First-principles data

formula, space group, theory, result
monoclinic FeZrHfGe2, C2/m, r2SCAN, DOS(EF) (with SOC) 0.41 per eV per atom
MoIr3, P63/mmc, r2SCAN, position of the reflectivity dip 720 nm; reflectivity at the dip 57 %
TaNiZn, P-62m, r2SCAN, Bader partial charge averaged over Ta sites 0.98 e; Bader partial charge averaged over Ni sites -0.78 e; Bader partial charge averaged over Zn sites -0.20 e
Na4Y3NpS8, R-3m, r2SCAN, average volume per atom 23.0 Å3/atom
Ba4SrF10, I4/m, r2SCAN, G-modulus 26.8 GPa; Young's modulus E 70.5 GPa; Poisson's ratio σ 0.31; crystal density 4.81 g cm⁻³; K 63.2 GPa; universal elastic anisotropy (AU) 0.00
LaSbO3, R3m, r2SCAN shifted to the HSE06 gap, RI (long-wavelength limit) 1.89; ε∞ 3.58; RI at 589 nm 1.94; long-wavelength refractive-index anisotropy 0.045; Δn at 589 nm 0.052; Abbe number 28
triclinic VAg2RbBr6, P1, r2SCAN+U+rVV10, formation energy per atom -0.94 eV per atom
tetragonal InPd7Se2, I4/mmm, r2SCAN, reflectivity for light of wavelength 450 nm 53 %; reflectivity for light of wavelength 550 nm 55 %; reflectivity for light of wavelength 633 nm 61 %; reflectivity for light of wavelength 650 nm 62 %
rhombohedral AlGa2Pt4La, R-3m, r2SCAN, Pt–Al nearest-neighbor distance 2.49 angstrom; Pt–Ga nearest-neighbor distance 2.52 angstrom; La–Pt nearest-neighbor distance 3.16 angstrom
rhombohedral InY9Si3S21, R3, HSE06, calculated band-gap energy 3.00 eV
monoclinic AuPtSb, C2/m, r2SCAN, average volume per atom 19.6 Å3/atom
monoclinic Ag3CuSr6, P21/m, r2SCAN, Cu 3d PDOS per atom integrated over occupied states 9.9; barycentre of the filled part of the Cu 3d band referenced to the Fermi energy -2.75 eV; Ag 4d PDOS per atom integrated over occupied states 9.9; barycentre of the filled part of the Ag 4d band referenced to the Fermi energy -5.08 eV
cubic FeCo8S8, Fm-3m, r2SCAN, magnetization M 0.06 μB/atom
monoclinic CsMgCl3·6H2O, C2/c, r2SCAN, bulk modulus divided by modulus of rigidity 2.12; longitudinal acoustic velocity 3.86 km/s; transverse sound velocity 2.08 km/s; Debye velocity 2.32 km/s; T_Debye 290 K; minimal lattice thermal conductivity (k_min) 0.79 W/(m·K)
In3GaN4, Cm, r2SCAN, C11 246 GPa; C12 96.8 GPa; C13 110 GPa; C22 239 GPa; C23 107 GPa; C33 235 GPa
monoclinic Al3Cr4Sc2C3, C2/c, r2SCAN, maximum spin moment within an atomic sphere 1.38 μ_B; energy change from the most favourable altermagnetic order to the most favourable competing order -33 meV per magnetic atom
rhombohedral BiNa2KCl6, R3, r2SCAN+rVV10, K 3p PDOS per atom integrated over occupied states 6.0; occupied K 3p band center relative to the valence band maximum -11.34 eV; Bi 6s PDOS per atom integrated over occupied states 2.0; occupied Bi 6s band center relative to the valence band maximum -8.59 eV; Bi 6p PDOS per atom integrated over occupied states 1.8; Cl 3p PDOS per atom integrated over occupied states 5.6
tetragonal Fe2MnP, I-4, r2SCAN, Mn atomic magnetic moment μ(Mn) 2.98 μ_B; P atomic magnetic moment μ(P) -0.11 μ_B
orthorhombic Ti2HfSe, Cmcm, r2SCAN, ρλ along the worst axis 25.4 ×10⁻¹⁶ Ω m²
orthorhombic Cs5AtBr4, Immm, r2SCAN+rVV10, effective mass of electrons 0.37 m₀
V2MoMn, Fm-3m, r2SCAN, reflectivity for light of wavelength 450 nm 59 %; reflectivity for light of wavelength 550 nm 52 %; reflectivity for light of wavelength 633 nm 54 %; reflectivity for light of wavelength 650 nm 54 %
hexagonal GaMn4SiC2, P-6m2, r2SCAN, plasma frequency 2.88 eV; root mean square (RMS) electron velocity on the Fermi surface 2.82 ×10⁵ m/s; ρ·λ 18.6 ×10⁻¹⁶ Ω m²; minimum plasma frequency 2.25 eV; largest principal plasma frequency 3.15 eV; best-axis ρλ 15.7 ×10⁻¹⁶ Ω m²
monoclinic BaGeP, P21/m, r2SCAN+rVV10, avg. Bader vol. (Ba) 27.7 Å^3; avg. Bader vol. (Ge) 27.2 Å^3; avg. Bader vol. (P) 33.9 Å^3
Mg4PdAu3, R-3m, r2SCAN, formation energy per atom -0.64 eV per atom